Simulation summary

When an O vacancy near the interface of amorphous La2O3 on amorphous SiO2 (0.5 Å into the amorphous La2O3 from interface 1) is calculated with r²SCAN (remark: one site in one model; the glass itself may hold the carrier; a nearby site is lower; a lower state of another sort isn't counted; a lower structure may be missing; the same calculation in HSE06 missed its lab check), the (+2/+1) charge transition level above the VBM of amorphous La<sub>2</sub>O<sub>3</sub> is 0.39 eV.